First-principles data

| Crystal | Space group | System | Method | Remark | Result |
|---|---|---|---|---|---|
| Ga4As3N | Pm-3m | - | DFT (r2SCAN) | - | average DOS within approximately ±0.4 eV of the Fermi level 0.481 states/eV per atom; ΔE_mix vs. Fm-3m GaN and Fm-3m GaAs 369.1 meV per atom |
| Sc8AgGa2 | C2/m | - | DFT (r2SCAN) | without LO-TO splitting | maximum zone-center phonon frequency (no LO-TO splitting) 246 cm^-1 |
| Zr6MnIn2 | P-62m | - | DFT (r2SCAN) | - | lattice parameter a 8.137 Å; cell parameter along the c axis 3.389 Å |
| Ca2Pt4ZnSn3 | P-4m2 | neutral native Zn interstitial (Zn_i), 30 atoms/cell | hybrid DFT (HSE06) | - | average DOS within approximately ±0.4 eV of the Fermi level 0.370 states/eV per atom |
| A15 Nb3Pt | Pm-3n | Ni substituting for Pt, 25% Ni | DFT (r2SCAN) | - | lattice parameter a 5.147 Å; average of the 12 shortest interatomic distances from the doping site 2.833 Å; relative change in mean atomic volume -1.361 % |
| L12 TiPd3 | - | Fe-for-Ti substitution (FeTi), 1-in-8 replacement | HSE12s | doubtful | average DOS within approximately ±0.4 eV of the Fermi level 0.194 states/eV per atom |
| ordered SnS1.25Se0.25Te0.5 | Pm | Cl-for-S substitution (ClS) (site 5 of 5), 1-in-10 replacement | HSE06+D3(BJ) | - | substitutional energy -0.23 eV |
| AgCu3Al6 | P3m1 | Pb substituting for Al (site 2 of 6), 1 in 18 | DFT (r2SCAN) | - | substitutional energy 1.31 eV |
| CrTiZrN3 | I4mm | - | PET-OMat-S (machine-learned potential) | - | lowest zone-centre optic mode frequency (negative when imaginary) 128.0 cm^-1 |
| KNaLaNbO5 | P4/nmm | (100) surface, 11.5 Å film | r2SCAN+rVV10 | - | ionization potential (IP) 4.69 eV |
| ordered Sr2Al0.5Ga2.5 | Amm2 | - | DFT (r2SCAN) | - | ρ_calc 4.275 g/cc; mean nearest-neighbour distance 2.869 Å; lattice parameter a 4.337 Å; unit cell dimension b 4.827 Å; cell parameter along the c axis 26.94 Å; average distance from Ga to its 2 nearest neighbors 2.521 Å |
| Na3TaS4 (sodium tetrathiotantalate) | I-42m | (1 0 0) facet, t_film = 9.2 Å | DFT (r2SCAN) | - | surface energy σ 0.44 J/m2 |
| Mn4Co3Ni | P4/mmm | (1 1 0) facet, t_film = 8.0 Å | r2SCAN+rVV10 | - | average DOS within approximately ±0.2 eV of the Fermi level 0.521 states/eV per atom; largest on-site spin moment 3.830 Bohr magnetons |
| Nb5Mo | Cmmm | (010) surface, 20.5 Å film | DFT (LDA) | - | average DOS within approximately ±0.2 eV of the Fermi level 1.138 states/eV per atom |
| ordered Ga0.25Al0.75N | P-4m2 | Zn-for-Al substitution (ZnAl) (site 2 of 2), 1-in-24 replacement | r2SCAN+D3(BJ) | - | total spin moment per cell 1 Bohr magnetons; largest on-site spin moment 0.146 Bohr magnetons |
| Hf5ZrC3N3 | P3m1 | Ti-for-Hf substitution (TiHf) (site 3 of 5), 1-in-15 replacement | SevenNet-0 (machine-learned potential) | - | substitutional energy 0.36 eV |
| Y2Pd2Ga | P4/mbm | neutral Pd-on-Ga antisite, 30-atom cell | r2SCAN+D3(BJ)-ATM | - | average DOS within approximately ±0.4 eV of the Fermi level 0.528 states/eV per atom |
| Rb2TaCl6 | Fm-3m | (111) surface, 11.5 Å film | DFT-PBEsol | - | average DOS within approximately ±0.2 eV of the Fermi level 1.075 states/eV per atom |
| ordered WS1.5Te0.5 | P2/m | sheet, 1-layer | r2SCAN+D3(BJ) | - | electron effective mass 0.42 m_0 |
| ordered In0.5Ga0.5S | I4/mcm | - | DFT (r2SCAN) | - | lattice parameter a 7.891 Å; cell parameter along the c axis 5.909 Å |
| Sc4Rh3Cu | P4/mmm | - | SevenNet-l3i5 (machine-learned potential) | - | formation energy per atom -0.87 eV atom⁻¹ |
| Cu8Ge | I4/mmm | - | PET-OMat-S (machine-learned potential) | without LO-TO splitting | maximum zone-center phonon frequency (no LO-TO splitting) 206 cm^-1 |
| Tl2PbZrS4 | C2/c | neutral interstitial Li atom (Li_i), 32-atom supercell, referenced to the pure elements | DFT (LDA) | doubtful: it includes the strain energy of another functional's geometry | defect formation energy -0.38 eV |
| SrMgH4 | Cmc21 | Sc-for-Sr substitution (ScSr), 1-in-8 replacement | DFT-PBEsol | - | substitutional energy 1.28 eV |